Calculated properties

compound; space group; system; functional; remark; result
FePdF6; R-3; -; HSE; -; calculated band gap 2.08 eV
LuFeO3; P63cm; -; r2SCAN+U; -; formation enthalpy -2.84 eV atom⁻¹
C2H10F10N2Np2; C2/c; -; r2SCAN+rVV10; -; "C11 75.3 GPa; C12 45.3 GPa; C13 29.8 GPa; C22 109 GPa; C23 48.7 GPa; C33 156 GPa"
Sr5Ir2Zn5; C2/m; -; r²SCAN; -; "unscreened Drude plasma frequency ħω_p 2.82 eV; smallest principal value of unscreened ħω_p 2.18 eV; lowest bulk plasmon energy 11.01 eV; −ε1/ε2 at 633 nm 0.21; total solar absorptance of an opaque surface 43 %; daylight transmittance of a 10 nm film 38 %"
Heusler Cu2ZrAl; Fm-3m; -; r²SCAN; -; "reflectance (λ = 450 nm) 36 %; reflectance (λ = 550 nm) 44 %; reflectance (λ = 633 nm) 52 %; reflectance (λ = 650 nm) 52 %"
Mn3PaO6; P1; -; r2SCAN+U; -; "electron effective mass mn* (density of states) 8.5 m₀; effective density of states in the conduction band at 300 K 6.2e+20 cm^-3; energy offset of the next same-spin conduction band 0.95 eV; effective hole mass 6.6 m₀; m*_DOS,h 8.2 m₀; Nv at 300 K 5.9e+20 cm^-3"
Ba2Au3Zn6; P-62m; -; r²SCAN; -; "unscreened Drude plasma frequency ħω_p 4.24 eV; smallest principal value of unscreened ħω_p 3.79 eV; lowest bulk plasmon energy 9.50 eV; −ε1/ε2 at 633 nm 0.73; total solar absorptance of an opaque surface 29 %; daylight transmittance of a 10 nm film 27 %"
ZrSb4O12; I4/mmm; -; HSE; -; "calculated min. direct gap 3.07 eV; bandgap calculated with spin–orbit coupling (SOC) 3.00 eV; calculated minimum vertical band gap in the presence of SOC 3.07 eV"
SnSbSe3; P21/m; 119Sn Mössbauer parameters; r2SCAN+rVV10; -; "Sn isomer shift relative to CaSnO3 or SnO2 2.72 mm/s; quadrupole splitting ΔEQ of Sn -0.10 mm/s; EFG tensor eigenvalue Vzz for Sn 1.11 ×10²¹ V/m²; electric field gradient asymmetry η at the tin nucleus 0.50"
URuGa; P-62m; -; r²SCAN; -; "spontaneous magnetization 0.43 T; DOS spin polarization at EF 5 %"
Sr2CuO4; I4/mmm; -; r²SCAN; metallic, and in good metals electrons carry most of the heat; "electronic thermal conductivity LσT at 300 K (Wiedemann–Franz) 23 W/mK; Pugh's ratio B/G 1.81; compressional wave velocity 6.16 km s⁻¹; shear sound velocity 3.48 km s⁻¹; mean acoustic wave velocity 3.87 km s⁻¹; characteristic Debye temperature Θ 490 K; minimum lattice contribution to the thermal conductivity 1.3 W/mK"
FrEu2Cr2F11; I4/mmm; -; r2SCAN+U; -; "magnitude of the Eu spin magnetic moment with spin-orbit coupling 6.73 μ_B; magnitude of the Cr spin magnetic moment with spin-orbit coupling 2.47 μ_B; net spin moment with SOC 7.55 μB per formula unit"